Relaxed structures from a DFT study of Cr on Si's site at the 30° Shockley partial in Si (Fd-3m)

They can include metastable forms and reference structures, such as a clean host or a free molecule. Learned potentials proposed many of the starting structures, and made any amorphous part.

The defect in the perfect supercell (CrSi575, charge -2, net moment 2.9 μB), relaxed in r2SCAN:
576
Lattice="20.0042 -18.8602 0 20.0042 18.8602 0 0 0 15.3993" pbc="T T T"
Si 20.006 -16.502 0.002
Si 22.228 -15.717 0
Si 15.558 -13.364 0.002
Si 22.226 -13.36 -0.001
Si 17.78 -12.576 0
Si 11.114 -10.22 0.002
Si 17.779 -10.218 -0.001
Si 13.336 -9.432 0
Si 13.335 -7.074 -0.001
Si 26.649 -7.07 0.005
Si 8.893 -6.287 0.001
Si 8.893 -3.929 0.001
Si 35.579 -3.931 0.007
Si 4.449 -3.143 0.003
Si 11.114 -3.141 -0.001
Si 4.449 -0.785 0.001
Si 31.117 -0.8 0.003
Si 37.793 -0.785 0.004
Si 0.005 0.001 0.004
Si 6.671 0.003 0
Si 33.341 -0.011 0.001
Si 33.34 2.348 0.002
Si 20.004 2.358 0
Si 26.673 2.353 0
Si 15.559 3.147 -0.001
Si 22.227 3.142 0
Si 28.896 3.138 0.001
Si 35.562 3.138 0.002
Si 15.559 5.504 0
Si 22.228 5.5 0.002
Si 28.896 5.496 0.002
Si 17.783 6.289 0.003
Si 24.451 6.285 0.002
Si 31.118 6.282 0.002
Si 17.785 8.647 0.005
Si 24.452 8.643 0.004
Si 20.008 9.431 0.005
Si 26.675 9.429 0.003
Si 13.357 9.455 0.008
Si 13.48 11.808 0.044
Si 20.017 11.788 0.009
Si 26.676 11.787 0.003
Si 22.237 12.573 0.006
Si 22.232 14.931 0.005
Si 17.791 15.719 0.009
Si 15.657 12.576 0.053
Si 18.892 -15.719 1.926
Si 18.891 -13.362 1.925
Si 25.563 -13.356 1.921
Si 14.447 -12.577 1.926
Si 21.113 -12.575 1.923
Si 14.446 -10.219 1.925
Si 21.112 -10.218 1.922
Si 27.787 -10.21 1.915
Si 10.003 -9.432 1.926
Si 16.668 -9.432 1.924
Si 23.334 -9.431 1.92
Si 30.012 -9.421 1.912
Si 10.003 -7.074 1.926
Si 16.666 -7.074 1.923
Si 23.321 -7.073 1.925
Si 30.023 -7.065 1.888
Si 12.224 -6.287 1.924
Si 18.887 -6.288 1.921
Si 25.539 -6.289 1.924
Si 32.26 -6.294 1.911
Si 5.561 -3.929 1.928
Si 12.225 -3.929 1.924
Si 18.89 -3.93 1.922
Si 25.56 -3.932 1.92
Si 32.233 -3.937 1.918
Si 7.782 -3.142 1.926
Si 14.446 -3.141 1.922
Si 21.113 -3.144 1.921
Si 27.786 -3.15 1.913
Si 34.456 -3.15 1.927
Si 1.117 -0.784 1.929
Si 7.782 -0.784 1.925
Si 14.447 -0.783 1.922
Si 21.115 -0.786 1.923
Si 27.785 -0.792 1.922
Si 34.454 -0.793 1.928
Si 3.339 0.002 1.927
Si 10.004 0.004 1.923
Si 16.669 0.002 1.922
Si 23.338 -0.002 1.922
Si 30.008 -0.005 1.924
Si 36.676 -0.004 1.928
Si 3.337 2.359 1.925
Si 10.004 2.362 1.921
Si 16.67 2.359 1.924
Si 23.339 2.356 1.925
Si 30.006 2.352 1.927
Si 36.675 2.354 1.928
Si 5.559 3.147 1.923
Si 18.893 3.144 1.925
Si 25.562 3.141 1.925
Si 32.23 3.137 1.927
Si 12.225 3.153 1.92
Si 12.225 5.512 1.916
Si 18.894 5.502 1.927
Si 25.562 5.498 1.927
Si 32.229 5.495 1.927
Si 7.782 6.293 1.918
Si 14.454 6.285 1.931
Si 21.117 6.287 1.928
Si 27.785 6.283 1.927
Si 14.453 8.64 1.927
Si 21.119 8.644 1.93
Si 27.785 8.641 1.927
Si 16.678 9.431 1.933
Si 23.342 9.429 1.93
Si 23.346 11.787 1.932
Si 25.567 12.573 1.929
Si 18.904 14.932 1.934
Si 21.124 15.719 1.932
Si 16.736 11.789 1.967
Si 18.942 12.574 1.956
Si 22.228 -15.717 3.85
Si 22.227 -13.359 3.848
Si 17.779 -12.576 3.85
Si 24.45 -12.572 3.846
Si 17.778 -10.218 3.849
Si 24.45 -10.214 3.844
Si 13.335 -9.432 3.85
Si 20 -9.432 3.847
Si 26.674 -9.428 3.841
Si 13.332 -7.074 3.848
Si 19.994 -7.074 3.848
Si 26.676 -7.07 3.835
Si 15.552 -6.287 3.846
Si 22.214 -6.288 3.847
Si 28.906 -6.29 3.822
Si 15.556 -3.929 3.847
Si 22.224 -3.93 3.846
Si 28.898 -3.932 3.841
Si 31.124 -3.15 3.845
Si 11.115 -3.142 3.849
Si 17.779 -3.143 3.846
Si 24.448 -3.145 3.845
Si 11.114 -0.784 3.848
Si 17.78 -0.785 3.847
Si 24.449 -0.787 3.847
Si 31.119 -0.792 3.85
Si 6.671 0.003 3.85
Si 13.336 0.004 3.847
Si 20.003 0 3.847
Si 26.673 -0.004 3.847
Si 6.671 2.36 3.848
Si 13.336 2.363 3.846
Si 20.004 2.358 3.849
Si 26.673 2.354 3.85
Si 8.893 3.148 3.847
Si 22.227 3.143 3.849
Si 8.893 5.506 3.844
Si 11.115 6.294 3.844
Si 11.115 8.652 3.841
Si 13.341 9.434 3.849
Si 20.005 -16.504 3.851
Si 15.558 -13.363 3.851
Si 11.114 -10.22 3.851
Si 8.895 -6.287 3.851
Si 8.893 -3.929 3.85
Si 35.566 -3.932 3.855
Si 4.451 -3.142 3.854
Si 4.45 -0.784 3.852
Si 37.788 -0.789 3.854
Si 0.002 -0.001 3.853
Si 33.342 -0.006 3.852
Si 33.34 2.352 3.853
Si 15.56 3.143 3.851
Si 28.896 3.14 3.851
Si 35.563 3.139 3.852
Si 15.562 5.499 3.855
Si 22.228 5.5 3.852
Si 28.895 5.497 3.852
Si 17.785 6.286 3.855
Si 24.451 6.285 3.852
Si 31.118 6.283 3.852
Si 17.786 8.643 3.857
Si 24.453 8.643 3.854
Si 20.01 9.429 3.858
Si 26.675 9.429 3.853
Si 13.336 11.793 3.857
Si 20.036 11.787 3.875
Si 26.678 11.787 3.853
Si 15.567 12.571 3.86
Si 22.251 12.573 3.866
Si 22.235 14.931 3.857
Si 17.785 15.714 3.856
Si 18.892 -15.719 5.776
Si 18.892 -13.362 5.774
Si 25.562 -13.357 5.771
Si 14.446 -12.577 5.776
Si 21.114 -12.575 5.772
Si 14.445 -10.219 5.775
Si 21.113 -10.217 5.771
Si 27.784 -10.212 5.768
Si 10.004 -9.432 5.777
Si 16.666 -9.432 5.773
Si 23.336 -9.431 5.768
Si 10.004 -7.074 5.776
Si 16.659 -7.074 5.771
Si 23.335 -7.073 5.766
Si 30.006 -7.069 5.76
Si 12.225 -6.287 5.774
Si 18.877 -6.287 5.767
Si 25.561 -6.289 5.762
Si 32.233 -6.29 5.783
Si 5.563 -3.929 5.778
Si 12.225 -3.929 5.774
Si 18.888 -3.929 5.771
Si 25.561 -3.931 5.769
Si 32.228 -3.933 5.777
Si 7.784 -3.142 5.776
Si 14.446 -3.142 5.772
Si 21.111 -3.143 5.769
Si 27.786 -3.149 5.768
Si 34.453 -3.149 5.781
Si 1.114 -0.787 5.778
Si 7.782 -0.784 5.775
Si 14.447 -0.784 5.772
Si 21.113 -0.785 5.771
Si 27.785 -0.791 5.772
Si 34.452 -0.791 5.779
Si 3.336 0 5.776
Si 10.004 0.003 5.773
Si 16.67 -0.001 5.773
Si 23.337 0 5.771
Si 30.008 -0.006 5.775
Si 36.675 -0.004 5.779
Si 3.335 2.358 5.775
Si 10.003 2.361 5.772
Si 16.671 2.356 5.775
Si 23.338 2.357 5.774
Si 30.006 2.352 5.776
Si 36.674 2.353 5.777
Si 5.558 3.145 5.773
Si 12.226 3.148 5.772
Si 18.893 3.143 5.776
Si 25.561 3.142 5.774
Si 32.229 3.138 5.777
Si 12.225 5.506 5.771
Si 18.895 5.5 5.779
Si 25.562 5.499 5.777
Si 32.228 5.496 5.777
Si 7.78 6.29 5.77
Si 14.448 6.291 5.776
Si 21.118 6.285 5.779
Si 27.785 6.285 5.777
Si 14.446 8.649 5.779
Si 21.12 8.642 5.782
Si 27.786 8.642 5.777
Si 10.004 9.433 5.768
Si 16.671 9.431 5.78
Si 23.343 9.428 5.78
Si 16.67 11.79 5.789
Si 23.357 11.786 5.787
Si 18.897 12.572 5.785
Si 25.575 12.573 5.782
Si 18.896 14.93 5.782
Si 21.119 15.716 5.78
Si 20.004 -16.505 7.701
Si 22.226 -15.718 7.699
Si 15.557 -13.364 7.701
Si 22.226 -13.36 7.697
Si 17.779 -12.577 7.699
Si 24.448 -12.573 7.696
Si 11.114 -10.22 7.702
Si 17.778 -10.219 7.697
Si 24.447 -10.216 7.694
Si 13.335 -9.432 7.7
Si 19.999 -9.432 7.694
Si 26.67 -9.429 7.693
Si 13.334 -7.074 7.7
Si 19.986 -7.074 7.688
Si 26.666 -7.071 7.689
Si 8.897 -6.287 7.703
Si 15.554 -6.287 7.698
Si 22.203 -6.288 7.68
Si 28.894 -6.291 7.689
Si 8.894 -3.929 7.701
Si 15.556 -3.929 7.697
Si 22.222 -3.93 7.692
Si 28.894 -3.932 7.696
Si 35.561 -3.933 7.71
Si 31.12 -3.151 7.707
Si 4.449 -3.143 7.702
Si 11.115 -3.142 7.699
Si 17.779 -3.144 7.697
Si 24.446 -3.144 7.692
Si 4.448 -0.785 7.701
Si 11.115 -0.784 7.698
Si 17.781 -0.786 7.698
Si 24.448 -0.786 7.695
Si 31.117 -0.793 7.702
Si 37.786 -0.79 7.705
Si 0 -0.003 7.703
Si 6.67 0.002 7.699
Si 13.336 0.003 7.698
Si 20.003 -0.001 7.698
Si 26.672 -0.002 7.695
Si 33.34 -0.007 7.705
Si 6.67 2.359 7.698
Si 13.336 2.361 7.698
Si 20.004 2.357 7.7
Si 26.672 2.355 7.699
Si 33.34 2.351 7.703
Si 8.892 3.147 7.697
Si 15.559 3.145 7.699
Si 22.228 3.142 7.7
Si 28.895 3.14 7.7
Si 35.562 3.138 7.702
Si 8.891 5.504 7.696
Si 15.558 5.503 7.702
Si 22.229 5.499 7.703
Si 28.895 5.498 7.701
Si 11.114 6.292 7.696
Si 17.782 6.289 7.702
Si 24.452 6.284 7.703
Si 31.118 6.283 7.702
Si 17.781 8.647 7.707
Si 24.454 8.642 7.704
Si 11.112 8.65 7.698
Si 13.336 9.435 7.707
Si 20.006 9.43 7.705
Si 26.676 9.428 7.703
Si 13.327 11.793 7.717
Si 20.013 11.788 7.707
Si 26.682 11.786 7.706
Si 15.557 12.57 7.717
Si 22.236 12.573 7.704
Si 22.232 14.931 7.704
Si 17.781 15.712 7.707
Si 18.891 -15.721 9.626
Si 18.89 -13.363 9.624
Si 25.56 -13.359 9.621
Si 14.447 -12.577 9.626
Si 21.111 -12.577 9.622
Si 14.446 -10.219 9.625
Si 21.11 -10.219 9.62
Si 27.781 -10.213 9.62
Si 10.004 -9.432 9.627
Si 16.668 -9.432 9.623
Si 23.33 -9.432 9.617
Si 30.004 -9.425 9.623
Si 10.005 -7.074 9.627
Si 16.666 -7.074 9.622
Si 23.301 -7.075 9.601
Si 29.999 -7.069 9.62
Si 12.226 -6.287 9.626
Si 18.887 -6.288 9.62
Si 25.509 -6.288 9.589
Si 5.56 -3.929 9.627
Si 12.225 -3.929 9.624
Si 18.89 -3.93 9.621
Si 25.554 -3.931 9.615
Si 32.223 -3.94 9.636
Si 34.449 -3.154 9.637
Si 7.782 -3.143 9.625
Si 14.447 -3.142 9.623
Si 21.113 -3.145 9.62
Si 27.78 -3.145 9.621
Si 1.114 -0.787 9.628
Si 7.781 -0.785 9.624
Si 14.447 -0.784 9.623
Si 21.115 -0.787 9.622
Si 27.781 -0.788 9.62
Si 34.45 -0.796 9.631
Si 3.336 0 9.626
Si 10.003 0.002 9.623
Si 16.67 0.001 9.623
Si 23.338 -0.002 9.622
Si 30.006 -0.005 9.626
Si 36.672 -0.006 9.63
Si 3.335 2.357 9.624
Si 10.003 2.36 9.622
Si 16.67 2.359 9.624
Si 23.339 2.355 9.625
Si 30.006 2.352 9.625
Si 36.673 2.351 9.627
Si 5.557 3.144 9.623
Si 12.225 3.149 9.622
Si 18.893 3.144 9.624
Si 25.562 3.14 9.625
Si 32.229 3.136 9.629
Si 12.223 5.507 9.624
Si 18.893 5.502 9.627
Si 25.563 5.498 9.627
Si 32.229 5.495 9.627
Si 7.778 6.289 9.621
Si 14.448 6.291 9.626
Si 21.117 6.286 9.627
Si 27.786 6.283 9.627
Si 14.443 8.648 9.636
Si 21.118 8.644 9.629
Si 27.786 8.641 9.628
Si 16.668 9.434 9.632
Si 23.341 9.429 9.628
Si 16.68 11.792 9.64
Si 23.345 11.787 9.629
Si 18.902 12.572 9.63
Si 25.567 12.573 9.628
Si 18.896 14.929 9.632
Si 21.118 15.716 9.629
Si 32.232 -6.297 9.658
Si 22.225 -15.719 11.549
Si 22.223 -13.362 11.547
Si 17.779 -12.577 11.549
Si 24.444 -12.576 11.545
Si 17.779 -10.219 11.548
Si 24.443 -10.219 11.542
Si 20.001 -9.432 11.546
Si 26.661 -9.43 11.541
Si 13.336 -7.074 11.55
Si 19.997 -7.074 11.545
Si 26.601 -7.072 11.504
Si 15.557 -6.287 11.548
Si 22.218 -6.289 11.542
Si 28.797 -6.289 11.49
Si 15.557 -3.929 11.547
Si 22.224 -3.931 11.544
Si 28.889 -3.936 11.542
Si 11.115 -3.141 11.549
Si 17.78 -3.143 11.546
Si 24.447 -3.146 11.544
Si 11.114 -0.783 11.548
Si 17.781 -0.786 11.547
Si 24.449 -0.789 11.546
Si 31.114 -0.804 11.548
Si 6.67 0.001 11.549
Si 13.336 0.004 11.548
Si 20.004 0 11.547
Si 26.673 -0.004 11.548
Si 6.669 2.358 11.548
Si 13.336 2.362 11.548
Si 20.004 2.357 11.549
Si 26.673 2.353 11.55
Si 8.891 3.147 11.546
Si 15.559 3.147 11.549
Si 22.227 3.142 11.55
Si 8.89 5.504 11.546
Si 11.112 6.3 11.546
Si 20.004 -16.505 11.551
Si 15.557 -13.365 11.551
Si 11.114 -10.22 11.552
Si 13.336 -9.433 11.55
Si 8.894 -6.287 11.551
Si 8.893 -3.929 11.55
Si 35.565 -3.937 11.563
Si 31.122 -3.164 11.57
Si 4.449 -3.143 11.552
Si 4.448 -0.786 11.55
Si 37.788 -0.79 11.555
Si 0.001 -0.003 11.552
Si 33.338 -0.014 11.558
Si 33.34 2.345 11.553
Si 28.896 3.138 11.552
Si 35.561 3.137 11.553
Si 15.558 5.505 11.551
Si 22.228 5.5 11.552
Si 28.896 5.496 11.552
Si 17.782 6.289 11.552
Si 24.451 6.285 11.552
Si 31.119 6.282 11.552
Si 17.782 8.647 11.555
Si 24.452 8.643 11.553
Si 11.112 8.657 11.552
Si 20.007 9.43 11.554
Si 26.675 9.428 11.552
Si 13.335 9.456 11.556
Si 13.333 11.815 11.599
Si 20.015 11.788 11.555
Si 26.677 11.787 11.553
Si 15.557 12.566 11.562
Si 22.235 12.573 11.554
Si 22.231 14.931 11.554
Si 17.781 15.713 11.556
Si 29.84 -7.079 13.389
Si 18.895 -15.716 13.476
Si 18.893 -13.36 13.474
Si 25.551 -13.37 13.47
Si 14.447 -12.578 13.476
Si 21.114 -12.574 13.473
Si 14.447 -10.22 13.475
Si 21.113 -10.216 13.471
Si 27.77 -10.234 13.466
Si 10.003 -9.432 13.476
Si 16.668 -9.432 13.473
Si 23.335 -9.43 13.469
Si 29.974 -9.421 13.459
Si 10.004 -7.074 13.476
Si 16.666 -7.074 13.472
Si 23.33 -7.072 13.469
Si 12.225 -6.287 13.474
Si 18.887 -6.288 13.471
Si 25.55 -6.29 13.465
Si 32.249 -3.977 13.472
Si 5.56 -3.929 13.477
Si 12.225 -3.929 13.473
Si 18.891 -3.93 13.471
Si 25.558 -3.932 13.469
Si 27.783 -3.15 13.469
Si 34.448 -3.152 13.485
Si 7.782 -3.142 13.475
Si 14.447 -3.142 13.472
Si 21.113 -3.145 13.47
Si 1.113 -0.789 13.477
Si 7.782 -0.784 13.474
Si 14.447 -0.784 13.472
Si 21.115 -0.787 13.472
Si 27.785 -0.793 13.472
Si 34.463 -0.795 13.48
Si 3.334 -0.004 13.476
Si 10.003 0.004 13.473
Si 16.67 0.001 13.472
Si 23.338 -0.002 13.472
Si 30.01 -0.011 13.475
Si 36.679 0.002 13.479
Si 30.008 2.348 13.476
Si 3.331 2.352 13.474
Si 10.003 2.362 13.472
Si 16.67 2.359 13.473
Si 23.339 2.356 13.474
Si 36.678 2.357 13.477
Si 5.551 3.137 13.473
Si 18.893 3.144 13.474
Si 25.562 3.14 13.475
Si 32.229 3.136 13.477
Si 12.225 3.153 13.472
Si 12.226 5.511 13.47
Si 18.893 5.502 13.476
Si 25.562 5.498 13.477
Si 32.229 5.494 13.477
Si 7.764 6.276 13.469
Si 14.449 6.297 13.475
Si 21.117 6.287 13.477
Si 27.785 6.284 13.477
Si 21.118 8.645 13.479
Si 27.786 8.642 13.477
Si 14.446 8.654 13.477
Si 16.672 9.434 13.48
Si 23.341 9.429 13.478
Si 16.686 11.791 13.484
Si 23.346 11.787 13.479
Si 18.905 12.571 13.48
Si 25.567 12.573 13.478
Si 18.896 14.929 13.48
Si 21.118 15.714 13.479
Cr 32.128 -6.387 13.586
Si 24.447 -12.573 15.396
Si 24.447 -10.216 15.394
Si 20.001 -9.432 15.396
Si 26.668 -9.428 15.391
Si 19.997 -7.074 15.396
Si 15.556 -6.287 15.397
Si 22.218 -6.288 15.394
Si 28.866 -6.296 15.374
Si 15.557 -3.929 15.397
Si 22.224 -3.93 15.395
Si 28.9 -3.939 15.39
Si 31.129 -3.16 15.382
Si 17.78 -3.143 15.396
Si 24.448 -3.146 15.394
Si 11.114 -0.783 15.397
Si 17.781 -0.785 15.397
Si 24.45 -0.788 15.397
Si 13.336 0.004 15.397
Si 20.004 0 15.397
Si 26.674 -0.004 15.397
Si 6.671 2.361 15.397
Si 13.336 2.363 15.396
Si 8.893 3.152 15.396
Si 8.895 5.511 15.392
Si 11.117 6.314 15.39
Si 11.121 8.678 15.379
